Calculated properties

r2SCAN+rVV10 predicts that the reaction O-H* + O-B(OiPr)2* → (O)2B(OiPr)* + iPrOH (later ligand exchange; following O-H* + B(OiPr)3 → O-B(OiPr)2* + iPrOH; the grafted B is bonded to one O of the surface) on amorphous SiO2 with 4.1 OH per nm² (1.45 nm² cell) (remark: one patch of a glass that a learned potential made) has a new B-O bond length in the product of 1.39 angstrom.